Simulation summary

Crystal	Symmetry	System	Functional	Remark	Result
orthorhombic MgSiN2	-	Yb_Mg	r2SCAN with HSE06 band edges	-	N_unpaired (q = +1) 1; N_unpaired (q = 0) 0.00
MoRh2O6(1 0 0) slab	P4_2/mnm, tetragonal	terminated by 3 O over Rh2Mo	DFT (r2SCAN)	-	work function 5.98 eV
Cu3AgO2(02-21) slab	R-3m, rhombohedral	terminated by O over AgCu3, from the bulk band edges	DFT (r2SCAN)	-	E_vac − E_CBM 4.17 eV
ZnCa2N2	I4/mmm, tetragonal	O_N, under the most favorable growth conditions for the defect	r2SCAN with HSE06 band edges	-	charge-state +1 formation energy (EF at the VB maximum) 0.01 eV
Nb2O5	P1, triclinic	V_O, at (0.86, 0.31, 0.41), Wyckoff 1a	hybrid DFT (HSE06)	further charges may be stable	ε(2+/+) − Ev 2.51 eV; Ec − ε(2+/+) 0.54 eV
BiSnAs	C2/m, monoclinic	-	r2SCAN+rVV10	-	layer exfoliation energy 63.1 meV/Å²; E_exf per atom 149 meV per atom; monolayer DOS at EF 0.45 per eV per atom; Φ_monolayer 4.75 eV; layer thickness between outermost atomic planes 9.67 Å
ordered Sn0.5Ge0.5Te	R3m, rhombohedral	neutral V_Te, 3a position, fractional coordinates 0, 0, 0.6, tellurium-rich environment	r2SCAN+rVV10	-	unrelaxed E_form 2.62 eV
Si	-	Sn_Si-Bi_Si pair	hybrid DFT (HSE06)	-	pairing energy (Fermi level at the valence band maximum, > 0 is attractive) 0.00 eV; pairing energy (Fermi level in the middle of the gap, > 0 is attractive) 0.00 eV; pairing energy (Fermi level at the conduction band minimum, > 0 is attractive) -0.04 eV; pairing energy (neutral defects, > 0 is attractive) -0.04 eV
Co8Ge(1 1 0) slab	I4/mmm, tetragonal	terminated by Co2Ge over 3 Co and, on the other side, terminated by 3 Co over 3 Co	DFT (r2SCAN)	-	averaged surface energy E_surf 1.96 J/m²; mean tensile surface stress τ (in-plane average) 2.4 N/m
4H-SiC	P6_3mc, hexagonal	O_i-S_C pair	hybrid DFT (HSE06)	S_C–O_i(+2) is lower with its parts further apart	pairing energy (S_C[2+] + O_i[0] -> (S_C–O_i)[2+], > 0 is attractive) -0.08 eV
LiBa3Ru2O9	Cmcm	(110) surface, ending in Li1.5Ba (out of Li2Ba2) over O	DFT (r2SCAN)	-	work function 3.60 eV
AgNi(CO3)2	C2/c	(11-1) surface, ending in O over O and Ag, from the bulk band edges	r2SCAN+U	-	E_vac − E_CBM 6.36 eV